First-principles data

In₂₄Ra₂₇RbOSe₁₉ (Cm) by r2SCAN+rVV10 -> formation energy -1.4 eV/atom
HgAg₂GeSe₂S₂ (P2₁), no spin by r2SCAN meta-GGA -> formation energy -0.3 eV/atom
Mg₂GeS₄ (Fd3̄m) by r2SCAN meta-GGA -> formation energy -1.1 eV/atom
titanium tantalum oxide TiTa₂O₆ (P4₂/mnm) by r2SCAN meta-GGA -> formation energy -3.0 eV/atom
Ti3B2N2 (R-3m) by r2SCAN meta-GGA -> formation energy -1.6 eV/atom
chromium cobalt phosphide CrCoP (P6̄2m) by r2SCAN meta-GGA -> formation energy -0.5 eV/atom
LiNd₃CuHfS₄O₂₈Te₄ (P1) by r2SCAN+U -> formation energy -2.1 eV/atom
WSi₂N₄ (P6₃/mmc) by r2SCAN meta-GGA -> formation energy -1.1 eV/atom